DFT results

[RPBE//rev-vdW-DF2] reaction MoO2I2(g) + 2 N2H4(g) → Mo(s) + 2 H2(g) + 2 N2(g) + 2 H2O(g) + 2 I(g) (remark: this method missed its lab check, putting depositions too far uphill): reaction energy (electronic) = 2.09 eV, thermodynamic driving force as ΔG of reaction at 200 °C, each gas at 1 bar = -1.40 eV, thermodynamic driving force as ΔG of reaction at 300 °C, each gas at 1 bar = -2.00 eV, thermodynamic driving force as ΔG of reaction at 400 °C, each gas at 1 bar = -2.61 eV
[rev-vdW-DF2] reaction 4 Zn(C2H5)2(g) + RuCl4(g) → Ru(s) + 4 Zn(C2H5)Cl(g) + 4 C2H4(g) + 2 H2(g) (remark: this method missed its lab check, putting depositions too far uphill): reaction energy (electronic) = -2.46 eV, thermodynamic driving force as ΔG of reaction at 200 °C, each gas at 1 bar = -6.19 eV, thermodynamic driving force as ΔG of reaction at 300 °C, each gas at 1 bar = -6.85 eV, thermodynamic driving force as ΔG of reaction at 400 °C, each gas at 1 bar = -7.51 eV